DFT results

| compound | symmetry | method | free f ion's effective moment at 300 K [μB] |
|---|---|---|---|
| EuCuO₂ | R3̄m | the free ion's multiplets | 3.1 |
| CsEu₂F₇ | Fd3̄m | the free ion's multiplets | 3.1 |